First-principles data

Ba4OF6 (space group P42/nmc) by r2SCAN -> specific heat cv at 298 K 0.375 J g⁻¹ K⁻¹
CuAu-ordered Ga2AsP (space group P-4m2) by r2SCAN -> specific heat cv at 298 K 0.366 J g⁻¹ K⁻¹
Ba2Zn2P2O (space group C2/m) by r2SCAN -> specific heat cv at 298 K 0.336 J g⁻¹ K⁻¹
Mg4CdS5 (space group P3m1) by r2SCAN -> specific heat cv at 298 K 0.598 J g⁻¹ K⁻¹
LiBC2O4F2·2H2O (space group P21/c) by r²SCAN+rVV10 -> specific heat cv at 298 K 1.22 J g⁻¹ K⁻¹
SiO2 (space group C222) by r2SCAN -> specific heat cv at 298 K 0.736 J g⁻¹ K⁻¹
La4N2S3 (space group C2/c) by r2SCAN -> specific heat cv at 298 K 0.297 J g⁻¹ K⁻¹
caesium triiodide (space group Pnma) by r²SCAN+rVV10 -> specific heat cv at 298 K 0.192 J g⁻¹ K⁻¹
IrF3 (space group R-3c) by r2SCAN -> specific heat cv at 298 K 0.318 J g⁻¹ K⁻¹
Ba2SrF6 (space group Immm) by r2SCAN -> specific heat cv at 298 K 0.435 J g⁻¹ K⁻¹
Sr3Al4O9 (space group P-1) by r2SCAN -> specific heat cv at 298 K 0.556 J g⁻¹ K⁻¹
CHN5O3 (space group Cc) by r²SCAN+rVV10 -> specific heat cv at 298 K 0.899 J g⁻¹ K⁻¹